First-principles data

Q: What does LAK ΔSCF on r²SCAN geometries give for a Ti atom (bonded to 5 N at 1.96 to 2.19 Å and 1 Cl at 2.49 Å; bonded to the added Cl; 2.4 Å into the electrode from the electrode's outer plane) at Cl on N's site (in the electrode's outer plane) in a stack of m-ZrO$_2$(010) with TiN(001) top and bottom electrodes and 5.5 additional O atoms per nm² (remark: atoms' shifts narrowly missed their lab check; one small model of the interface)?
A: The Ti 2p CLS vs. the same atom with the defect absent is -0.27 eV.

Q: What does LAK ΔSCF on r²SCAN geometries give for a Ti atom (bonded to 3 O at 1.92 to 2.19 Å and 3 N at 2.12 to 2.25 Å; bonded to the added O; 0.4 Å outside the electrode's outer plane) at O on N's site (0.3 Å into the electrode from the electrode's outer plane) in a stack of m-HfO$_2$(010) with TiN(001) top and bottom electrodes and 7.5 additional O atoms per nm² (remark: atoms' shifts narrowly missed their lab check; one small model of the interface)?
A: The Ti 2p CLS vs. the same atom with the defect absent is 0.14 eV.